Simulation summary

Within MS0, Sr substituting for K (14-fold site) in K3Sb2 (C2/c) (1 in 18) (remark: doubtful: the average over energy may be far from the value at the Fermi level itself, and can even change the other way) is found to have an electronic DOS in a window of about ±0.4 eV centered on the Fermi energy of 0.630 states/eV per atom.
Within r2SCAN meta-GGA, a slab model of the (001) surface of Al2 La1 Rh1 (thickness ≈ 11 Å, indices referred to the ordered cell, Ga substituted for the outermost Al) is found to have an electronic DOS in a window of about ±0.2 eV centered on the Fermi energy of 0.637 states/eV per atom.
In2 Ir1 Rh1 (Fm-3m) was studied in DFT-LDA, where its electronic DOS in a window of about ±0.4 eV centered on the Fermi energy equals 0.521 states/eV per atom.
Zn at the In position in In1 Pd3 Sn2 (C2/m) (1 out of 6) was studied in r2SCAN meta-GGA, where its substitutional energy equals 0.52 eV.
Si at the Al position (site 3 of 6) in Al6 Cu3 Ru1 (P3m1) (1 out of 24) was studied in HSE06 hybrid DFT, where its electronic DOS in a window of about ±0.4 eV centered on the Fermi energy equals 0.167 states/eV per atom.
The (11-20) face of ordered In<sub>0.5</sub>Al<sub>1.5</sub>NP (P3m1) (7.0 Å slab) was studied in HSE06 hybrid DFT, where its theoretical smallest direct gap equals 1.659 eV.
Within MS-PBEl, the (001) face of F6 Li2 Sn1 (P4<sub>2</sub>/mnm) (9.2 Å slab) is found to have a CBM depth below vacuum of 2.69 eV.
Within DFT (PBEsol), the (110) face of As2 Ga3 Sb1 (Cmc2<sub>1</sub>) (8.1 Å slab) is found to have an ionization potential (IP) of 5.01 eV.